Simulation summary

PBEsol gives a neutral V_{O} center (next to 4 Nd) in Pt2Nd2O7 in No. 227 (simulation box of 44 atoms) (remark: doubtful) a total spin magnetic moment of the cell of 25.78 μB and a highest spin magnetic moment among all atomic sites of 2.952 μB.
r²SCAN gives a neutral Cu-on-Pd antisite in PdCu2In in P4/mmm (32-atom cell) an average outward breathing displacement of the defect's nearest neighbours of -0.031 angstrom and a maximum host-atom displacement of 0.046 angstrom.
LDA gives Cu6La2P3 in No. 189 (remark: doubtful: it includes the strain energy of another functional's geometry) a heat of formation of -0.60 eV atom⁻¹.
HSE06 predicts that a Se_{I} center (6-fold site) in HgAgSI in No. 51 (sublattice concentration 1/8) has a computed maximum gap around the Fermi energy of 1.244 eV, a computed HOMO-LUMO energy gap ΔE_HL of 0.681 eV, a total spin magnetic moment of the cell of 1 μB and a highest spin magnetic moment among all atomic sites of 0.377 μB.